Simulation summary

We ran r2SCAN on monoclinic N$_5$Y$_4$Zr (C2/m) and found that its shear modulus is 139 GPa and its elastic modulus (E) is 334 GPa.
We ran r2SCAN+rVV10 on triclinic BaGa$_2$Se$_6$Si (P1) and found that its shear modulus is 17 GPa and its elastic modulus (E) is 45 GPa.
We ran r2SCAN+U+rVV10 on orthorhombic InS (Pnnm) and found that its shear modulus is 22 GPa and its elastic modulus (E) is 54 GPa.
When orthorhombic perovskite CoO$_3$Y is calculated with r2SCAN+U, the shear modulus is 111 GPa and the elastic modulus (E) is 285 GPa.
We ran r2SCAN on orthorhombic O$_8$Sc$_2$V$_3$ (Cmc2$_1$) and found that its shear modulus is 56 GPa and its elastic modulus (E) is 153 GPa.
When tetragonal Cs$_2$GeHgTe$_4$ (I$\bar{4}$2m) is calculated with r2SCAN+rVV10, the shear modulus is 9 GPa and the elastic modulus (E) is 24 GPa.
We ran r2SCAN+rVV10 on tetragonal ISe$_4$Sn$_4$ (I4/m) and found that its shear modulus is 15 GPa and its elastic modulus (E) is 39 GPa.
We ran r2SCAN on CdAlSbTe (R3m) and found that its shear modulus is 22 GPa and its elastic modulus (E) is 58 GPa.
When monoclinic Ca$_3$MoO$_6$ (P2$_1$/c) is calculated with r2SCAN, the shear modulus is 67 GPa and the elastic modulus (E) is 172 GPa.
When monoclinic C$_2$CoLi$_2$O$_6$ (P2$_1$/c) is calculated with r2SCAN+U, the shear modulus is 32 GPa and the elastic modulus (E) is 83 GPa.
We ran r2SCAN on cubic CaS$_8$V$_4$ (F$\bar{4}$3m) and found that its shear modulus is 19 GPa and its elastic modulus (E) is 51 GPa.
We ran r2SCAN+U on tetragonal Ag$_2$O$_4$Zn (I4$_1$/amd) and found that its shear modulus is 30 GPa and its elastic modulus (E) is 81 GPa.
When TaNbMo (Fmm2) is calculated with r2SCAN+rVV10, the shear modulus is 65 GPa and the elastic modulus (E) is 177 GPa.
We ran LDA on rhombohedral Ba$_4$CaSr$_8$ (R$\bar{3}$m) and found that its shear modulus is 7 GPa and its elastic modulus (E) is 17 GPa.
When double perovskite CuO$_6$Sr$_2$Te is calculated with r2SCAN, the shear modulus is 55 GPa and the elastic modulus (E) is 145 GPa.
When pyrochlore Nd$_2$O$_7$Ti$_2$ is calculated with r2SCAN, the shear modulus is 103 GPa and the elastic modulus (E) is 264 GPa.